crystal  space group  system  method  remark  calculated band-gap energy [eV]  experiment
CoSb3C8N8H20F24  P1  -  HSE  -  2.6  -
TiS3  P21/m  -  rev-vdW-DF2  -  0.3  band gap = 1.3 eV
CuS₃Sb  P2₁/c, no. 14  -  HSE  -  1.7  -
beta-Sn  I41/amd  -  r²SCAN+rVV10  -  0.0  band gap = 0 eV (a metal, no gap)
Bi₄MoO₁₈Si₅  Pm, no. 6  -  HSE  -  3.1  -
Ge₂O₇Sr₃  I4/mmm, no. 139  -  r²SCAN+rVV10  -  2.4  -
Ag2Au8In  C2/m  -  r²SCAN  -  0.0  -
GeO₄₈Pt₇Sr₈Te₈  P312, no. 149  -  r²SCANh  -  3.8  -
Sc₂Zr  C2/m, no. 12  -  r²SCAN  -  0.0  -
Ti  Fm-3m  no spin  r²SCAN  -  0.0  Ti (hexagonal): band gap = 0 eV (a metal, no gap)
CuPt5S8  F-43m  -  r²SCAN  -  0.0  -
In₇Se₂₀V  P1, no. 1  without spin polarization  r²SCAN+rVV10  -  0.2  -
rock-salt LaAs  Fm-3m  -  r²SCAN  -  0.1  -
GaHf₂  I4/mcm, no. 140  -  r²SCAN  -  0.0  band gap = 0 eV (C16 (Al2Cu type), a metal, no gap)
Ag₂SiTe₄Zn  I-4, no. 82  -  HSE  -  1.5  -
fluorite CdF₂  -  without spin polarization  r²SCAN+rVV10  -  3.8  CdF2 (Fm-3m): band gap = 8.0 eV (approximate value)
C₆H₆ON₂S₂  P2₁, no. 4  -  HSE  -  2.6  -
NaNbWO6  Imma  -  HSE  -  4.2  -
H₂OSr  P2₁/m, no. 11  -  HSE  -  4.5  -
PbTb₄Te₃  Pm-3m, no. 221  -  HSE  4f levels left out  0.0  -
AsGe₃KP₂  Pmc2₁, no. 26  -  HSE  -  1.6  -
Al2SiTe  I-42d  -  evGW0  -  1.9  -
OPYZn  R-3m, no. 166  -  DD-RSH-CAM with spin-orbit coupling  -  2.3  -
RuSi2  Cmce  -  DD-RSH-CAM with spin-orbit coupling  -  0.8  -